Sr on the Hf site adjacent to Ta on the Hf site in ferroelectric orthorhombic hafnium dioxide was studied in r2SCAN (remark: some electrons of Sr_Hf–Ta_Hf(-4) may be the host's own), where its (-2/-4) level relative to the valence band maximum equals 4.58 eV.